Formula; Space group; Method; Remark; Net moment [μB/atom]
V8BaO16; P-1, #2; r2SCAN+U; the magnetic order is undecided; 0.4
Au2Nb3; I4/mmm, #139; r2SCAN+rVV10; -; 0.0
CuLa8Ba3F32; Cm, #8; PBEsol; the magnetic order is undecided; 0.0
Sn16Cu19; P1, #1; r2SCAN; -; 0.0
SmPdIn; P-62m; r2SCAN; 4f moments left out; 0.0
Rh3CaB2; P6/mmm, #191; r2SCAN; -; 0.0
Ru2TaY; Fm-3m, #225; r2SCAN; -; 0.0
Zn2SrRb2O4; C2/m, #12; r2SCAN; -; 0.0
AgC2S2O6F6; P-1, #2; r2SCAN+rVV10; -; 0.0
In32Te31SeS16; Cm; HSEsol; -; 0.0
Ti3ZrCa24O32; Pm-3m, #221; r2SCANh; -; 0.0
coloradoite (HgTe); -; HSE06+D3; -; 0.0
Be2Ni; Fddd, #70; r2SCAN; -; 0.0
CdYCaNaF8; I-4m2, #119; r2SCAN; -; 0.0
TiCa2O4; I4/mmm, #139; HSE06; -; 0.0
BaAg2O2; I41/amd; r2SCAN; -; 0.0